Task: estimate the PBEsol result for U3Rh4Ge4 (Immm).
Answer: net magnetization 0.00 μB per atom

Task: estimate the HSE06 result for Ca2ZnWO6 (I4/m).
Answer: theoretical VBM–CBM gap 4.72 eV

Q: What does r2SCAN give for PbICl (Pnma)?
A: The clamped-ion permittivity ε∞ computed with the r2SCAN functional is 6.63.

Task: estimate the HSE06, on r2SCAN+rVV10's cells result for Sr3P2S8 (P-3m1).
Answer: HSE06 hydrostatic gap deformation potential ∂Eg/∂ln V 2.91 eV and HSE06 bandgap pressure coefficient dE_g/dP -67.0 meV per GPa

Task: estimate the PBE result for Mg3Ag4Sn5 (P-43m).
Answer: net magnetization 0.00 μB per atom

Q: What does an optimally tuned hybrid (PBE-based, with a spin-orbit correction) give for CsCuO (Cmcm)?
A: The theoretical optimally tuned hybrid-functional separation between the lowest direct gap and the fundamental gap is 0.02 eV.

Q: What does r2SCAN give for K3OsO6 (P21)?
A: The density is 4.04 g/cm3, the formation energy with respect to competing phases is 65 meV/atom and the atomisation energy per atom is 4.18 eV per atom.

Task: estimate the r2SCAN result for La3V2N6 (I4/mmm).
Answer: density 6.58 g/cm3, atomisation energy per atom 6.07 eV per atom and electronic density of states at the Fermi level N(EF) 0.25 per eV per atom